Computed values

1. Cd3PdRb(001) surface (No. 74): r2SCAN+rVV10 E_surf 0.63 J/m²
2. tetragonal O3SnSr: DFT-HSE06 enthalpy of formation -2.27 eV per atom
3. Li2Mn2(PO4)3 (P21/c): r2SCAN+U (remark: the magnetic order is undecided) maximum local moment m_max 3.36 Bohr magnetons, μ_0M_s 0.00 T, energetic preference for ferromagnetism over the lowest-lying alternative ordering 0.0 meV per magnetic atom
4. F8Sb2Zn (No. 12): r2SCAN+rVV10 crystal density 4.93 g/cm3, E_hull (compound itself excluded from the hull) 24 meV atom⁻¹, cohesive energy 3.82 eV per atom